{"formula": "CoTa", "sg": "No. 221", "xc": "SOGGA", "remark": "not the ground state", "orbital magnetic moment of the most magnetic element [Bohr magnetons]": 0.106}
{"formula": "Rh3Co", "sg": "Pm-3m", "case": "-0.75% uniaxial strain along [110]", "xc": "PBEsol", "orbital magnetic moment of the most magnetic element [Bohr magnetons]": 0.085, "strain-induced change in total energy [meV atom⁻¹]": 1.004, "σ (uniaxial, tension positive) [GPa]": -2.999}
{"formula": "NbMnRuGa", "sg": "F-43m", "case": "-4.5% biaxial strain in the (001) plane, other dimensions held", "xc": "PBEsol", "orbital magnetic moment of the most magnetic element [Bohr magnetons]": 0.028, "strain-induced change in total energy [meV atom⁻¹]": 101.5, "mean in-plane stress σ∥ (positive = tensile) [GPa]": -28.89}
{"formula": "fct iron platinum", "xc": "LDA", "orbital magnetic moment of the most magnetic element [Bohr magnetons]": 0.083}